ReP2O7 [No. 205] | r²SCAN | magnetic moment 0.00 μB per atom
CsCl-type AgYb | r²SCAN | magnetic moment 0.00 μB per atom
ZrHf3O8 [No. 6] | r²SCAN | magnetic moment 0.00 μB per atom
Y2AlGe2 [P4/mbm] | r²SCAN | magnetic moment 0.00 μB per atom
orthorhombic perovskite lanthanum chromium oxide | HSE | magnetic moment 0.00 μB per atom
IrBiLaO6 [No. 143] | r²SCAN | magnetic moment 0.00 μB per atom
AuGdGe [No. 186] | r²SCAN (remark: the magnetic order is undecided) | magnetic moment 0.00 μB per atom
CsY2CuSe4 [Cmcm] | r2SCAN+rVV10 | magnetic moment 0.00 μB per atom
LiNiVO4 [Imma] | r2SCAN+U | magnetic moment 0.00 μB per atom
PtKCs [No. 194] | r2SCAN+rVV10 | magnetic moment 0.00 μB per atom
IrSn2KS6 [No. 162] | r²SCAN | magnetic moment 0.00 μB per atom
Au2BaKSb2 [No. 164] | r2SCAN+rVV10 | magnetic moment 0.00 μB per atom